Calculations on the Ga vacancy neighboring a Zn-for-Ga substitution in GaN (net spin 2 μB at charge 0 and 3 μB at charge -1, in a metastable form at charge 0) with HSE06 (remark: the same atoms are lower as another defect; may be a broken-symmetry spin state; the spin is unsure; the carrier changes its orbital on the way; from an extrapolated curve; such barriers missed their lab check, and real ones can be far lower) yield a classical activation energy for hole capture at charge -1, from the CC diagram of 0.13 eV.
With r²SCAN, we obtain for the O vacancy neighboring a Sn-for-In substitution in cubic In2O3 (on the In site with 6 O neighbours at a mean 2.19 Å, net spin 0 μB at charge +3 and 1 μB at charge +2) (remark: one charge is never the lowest (negative U); the pair isn't bound at some charges; the host also self-traps holes; such barriers missed their lab check, and real ones can be far lower) a classical activation energy for hole capture at charge +2, from the CC diagram of 0.22 eV.
Calculations on an interstitial O atom neighboring a Hf-for-Si substitution in beta-Si3N4 (net spin 0 μB at charge 0 and 1 μB at charge -1) with r²SCAN (remark: a lower electronic state was found; one charge is never the lowest (negative U); the carrier changes its orbital on the way; one vibration describes it poorly; from an extrapolated curve; such barriers missed their lab check, and real ones can be far lower) yield a classical thermal barrier for electron capture from the 1D configuration-coordinate model, starting charge state 0 of 0.07 eV.
With DD-r2SCAN, we obtain for a substitutional N impurity neighboring a substitutional C impurity in Si (net spin 1 μB at charge 0 and 0 μB at charge -1) (remark: from an extrapolated curve; such barriers missed their lab check, and real ones can be far lower) a classical activation energy for hole capture at charge -1, from the CC diagram of 0.56 eV.
Calculations on the Si vacancy neighboring a Cl-for-C substitution in 4H-SiC in P63mc, #186 (on the hexagonal site of Si and the quasi-cubic site of C, net spin 1 μB at charge +2 and 2 μB at charge +1) with DD-r2SCAN (remark: the spin is unsure; may be a broken-symmetry spin state; such barriers missed their lab check, and real ones can be far lower) yield a classical activation energy for hole capture at charge +1, from the CC diagram of 0.32 eV and a ΔE_b for h⁺ capture (Marcus), initial charge state +1 of 0.43 eV.
With DD-r2SCAN, we obtain for a Mn-for-Al substitution in α-Al2O3 in R-3c, #167 (net spin 4 μB at charge 0 and 5 μB at charge -1) (remark: from an extrapolated curve; such barriers missed their lab check, and real ones can be far lower) a classical activation energy for hole capture at charge -1, from the CC diagram of 1.25 eV.
Calculations on a substitutional In impurity neighboring a substitutional Ga impurity in Ge (net spin 1 μB at charge -1 and 0 μB at charge -2) with HISS (remark: the pair isn't bound at some charges; from an extrapolated curve; such barriers missed their lab check, and real ones can be far lower) yield a classical activation energy for hole capture at charge -2, from the CC diagram of 0.32 eV.
Calculations on a Cu-for-Ti substitution in anatase TiO2 in I41/amd, #141 (net spin 3 μB at charge 0 and 2 μB at charge -1) with DD-r2SCAN (remark: the same atoms are lower as another defect; from an extrapolated curve; such barriers missed their lab check, and real ones can be far lower) yield a classical thermal barrier for electron capture from the 1D configuration-coordinate model, starting charge state 0 of 1.20 eV and a Marcus barrier for conduction-band electron capture by the 0 charge state of 0.75 eV.
With r²SCAN, we obtain for a vanadium-for-Y substitution in bixbyite Y2O3 (on the Y site with 6 O neighbours at a mean 2.28 Å, net spin 0 μB at charge +2 and 1 μB at charge +1) (remark: such barriers missed their lab check, and real ones can be far lower) a classical thermal barrier for electron capture from the 1D configuration-coordinate model, starting charge state +2 of 0.71 eV and a Marcus barrier for conduction-band electron capture by the +2 charge state of 0.81 eV.
With HISS, we obtain for the Ga vacancy neighboring a Mg-for-Ga substitution in beta-Ga2O3 (on the Ga site with 4 O neighbours at a mean 1.84 Å and the Ga site with 6 O neighbours at a mean 2.00 Å, net spin 2 μB at charge -2 and 1 μB at charge -3, in a metastable form at charge -2) (remark: the pair isn't bound at some charges; an unsure charge correction; the host also self-traps holes; its two charges lie on unlike sites; from an extrapolated curve; such barriers missed their lab check, and real ones can be far lower) a classical activation energy for hole capture at charge -3, from the CC diagram of 0.23 eV.
Calculations on the N vacancy neighboring a B-for-Al substitution in AlN (net spin 0 μB at charge +1 and 1 μB at charge 0) with HISS (remark: such barriers missed their lab check, and real ones can be far lower) yield a classical thermal barrier for electron capture from the 1D configuration-coordinate model, starting charge state +1 of 0.19 eV and a Marcus barrier for conduction-band electron capture by the +1 charge state of 0.04 eV.
With HISS, we obtain for a Co-for-Ti substitution in tetragonal SrTiO3 (net spin 1 μB at charge 0 and 2 μB at charge -1, in a metastable form at charge -1) (remark: the spin is unsure; a lower electronic state was found; depends on the cell's size; may include a distortion of the host itself; from an extrapolated curve; such barriers missed their lab check, and real ones can be far lower) a classical thermal barrier for electron capture from the 1D configuration-coordinate model, starting charge state 0 of 0.33 eV.
With r²SCAN, we obtain for a Sb-for-Hf substitution in ordered Hf0.5Zr0.5O2 in Pc, #7 (net spin 1 μB at charge -4 and 0 μB at charge -5) (remark: one charge is never the lowest (negative U); the same atoms are lower as another defect; an unsure charge correction; such barriers missed their lab check, and real ones can be far lower) a classical thermal barrier for electron capture from the 1D configuration-coordinate model, starting charge state -4 of 0.15 eV and a Marcus barrier for conduction-band electron capture by the -4 charge state of 0.13 eV.
With HSE06, we obtain for an interstitial F atom neighboring a Hf-for-Si substitution in α-quartz SiO2 (net spin 0 μB at charge +1 and 1 μB at charge 0, in a metastable form at charge +1) (remark: the same atoms are lower as another defect; one vibration describes it poorly; from an extrapolated curve; such barriers missed their lab check, and real ones can be far lower) a classical thermal barrier for electron capture from the 1D configuration-coordinate model, starting charge state +1 of 0.47 eV.
Calculations on a F-for-As substitution in GaAs (net spin 1 μB at charge +1 and 0 μB at charge 0) with HISS (remark: one charge is never the lowest (negative U); it has rearranged away from the named sites; one vibration describes it poorly; such barriers missed their lab check, and real ones can be far lower) yield a classical thermal barrier for electron capture from the 1D configuration-coordinate model, starting charge state +1 of 0.15 eV.
Calculations on a Si-for-Hf substitution neighboring a Si-for-Hf substitution in monoclinic HfO2 in P21/c, #14 (net spin 1 μB at charge -1 and 0 μB at charge -2) with HSE06 (remark: one charge is never the lowest (negative U); such barriers missed their lab check, and real ones can be far lower) yield a classical thermal barrier for electron capture from the 1D configuration-coordinate model, starting charge state -1 of 0.01 eV and a Marcus barrier for conduction-band electron capture by the -1 charge state of 0.01 eV.
With r²SCAN, we obtain for a Bi-for-Si substitution in sinoite (Si2N2O) (net spin 0 μB at charge +1 and 1 μB at charge 0) (remark: such barriers missed their lab check, and real ones can be far lower) a classical activation energy for hole capture at charge 0, from the CC diagram of 0.01 eV and a ΔE_b for h⁺ capture (Marcus), initial charge state 0 of 0.01 eV.
With r²SCAN, we obtain for a Ge-for-La substitution in hexagonal La2O3 (net spin 0 μB at charge -1 and 1 μB at charge -2) (remark: one charge is never the lowest (negative U); one vibration describes it poorly; from an extrapolated curve; such barriers missed their lab check, and real ones can be far lower) a classical thermal barrier for electron capture from the 1D configuration-coordinate model, starting charge state -1 of 0.50 eV and a Marcus barrier for conduction-band electron capture by the -1 charge state of 0.37 eV.
Calculations on Se on O's site in monoclinic ZrO2 in P21/c (on the O site with 4 Zr neighbours at a mean 2.21 Å, net spin 0 μB at charge +4 and 1 μB at charge +3, in a metastable form at charge +3) with DD-r2SCAN (remark: it has rearranged away from the named sites; one charge is never the lowest (negative U); the host also self-traps holes; such barriers missed their lab check, and real ones can be far lower) yield a classical activation energy for hole capture at charge +3, from the CC diagram of 0.13 eV and a ΔE_b for h⁺ capture (Marcus), initial charge state +3 of 0.13 eV.
With HSE06, we obtain for a Sn-for-P substitution in GaP (net spin 2 μB at charge +1 and 1 μB at charge 0) (remark: the spin is unsure; the carrier changes its orbital on the way; from an extrapolated curve; such barriers missed their lab check, and real ones can be far lower) a classical activation energy for hole capture at charge 0, from the CC diagram of 0.01 eV.
With r²SCAN, we obtain for a native O interstitial in MgO (net spin 1 μB at charge -1 and 0 μB at charge -2) (remark: one charge is never the lowest (negative U); the carrier changes its orbital on the way; one vibration describes it poorly; from an extrapolated curve; such barriers missed their lab check, and real ones can be far lower) a classical activation energy for hole capture at charge -2, from the CC diagram of 1.14 eV.
Calculations on the Ge vacancy neighboring a B-for-Ge substitution in zinc-blende Si0.5Ge0.5 (an ordered alloy, net spin 1 μB at charge 0 and 0 μB at charge -1) with HISS (remark: the same atoms are lower as another defect; the spin is unsure; a lower electronic state was found; from an extrapolated curve; such barriers missed their lab check, and real ones can be far lower) yield a classical activation energy for hole capture at charge -1, from the CC diagram of 0.12 eV.
Calculations on Pt on C's site in C in Fd-3m (net spin 3 μB at charge -1 and 2 μB at charge -2) with HSE06 (remark: such barriers missed their lab check, and real ones can be far lower) yield a classical thermal barrier for electron capture from the 1D configuration-coordinate model, starting charge state -1 of 0.03 eV and a Marcus barrier for conduction-band electron capture by the -1 charge state of 0.03 eV.
With r²SCAN, we obtain for N on O's site next to Sn on In's site in InGaZnO4 in P2/m (with its cations ordered, on the In site with 6 O neighbours at a mean 2.19 Å and the O site with 1 Ga + 3 In neighbours at a mean 2.15 Å, net spin 1 μB at charge +1 and 0 μB at charge 0) (remark: the pair isn't bound at some charges; such barriers missed their lab check, and real ones can be far lower) a classical thermal barrier for electron capture from the 1D configuration-coordinate model, starting charge state +1 of 0.14 eV.
Calculations on C on O's site in wurtzite ZnO in P63mc (net spin 3 μB at charge +1 and 2 μB at charge 0) with HSE06 (remark: one charge is never the lowest (negative U); from an extrapolated curve; such barriers missed their lab check, and real ones can be far lower) yield a classical thermal barrier for electron capture from the 1D configuration-coordinate model, starting charge state +1 of 0.05 eV.
With HISS, we obtain for a Sb-for-In substitution in InP (net spin 0 μB at charge +2 and 1 μB at charge +1) (remark: from an extrapolated curve; such barriers missed their lab check, and real ones can be far lower) a classical thermal barrier for electron capture from the 1D configuration-coordinate model, starting charge state +2 of 0.10 eV.
Calculations on N on O's site in cubic Sc2O3 in Ia-3 (net spin 0 μB at charge +1 and 1 μB at charge 0) with DD-r2SCAN (remark: a lower electronic state was found; the carrier changes its orbital on the way; one vibration describes it poorly; from an extrapolated curve; such barriers missed their lab check, and real ones can be far lower) yield a classical thermal barrier for electron capture from the 1D configuration-coordinate model, starting charge state +1 of 0.01 eV.
Calculations on a N-for-O substitution in rhombohedral LaAlO3 (net spin 2 μB at charge +1 and 1 μB at charge 0) with HISS (remark: one charge is never the lowest (negative U); the spin is unsure; from an extrapolated curve; such barriers missed their lab check, and real ones can be far lower) yield a classical thermal barrier for electron capture from the 1D configuration-coordinate model, starting charge state +1 of 2.09 eV.
With HSE06, we obtain for Os on Ge's site in rutile GeO2 in P42/mnm (net spin 3 μB at charge +1 and 2 μB at charge 0) (remark: the spin is unsure; such barriers missed their lab check, and real ones can be far lower) a classical thermal barrier for electron capture from the 1D configuration-coordinate model, starting charge state +1 of 0.67 eV, a Marcus barrier for conduction-band electron capture by the +1 charge state of 0.66 eV, a classical activation energy for hole capture at charge 0, from the CC diagram of 0.34 eV and a ΔE_b for h⁺ capture (Marcus), initial charge state 0 of 0.33 eV.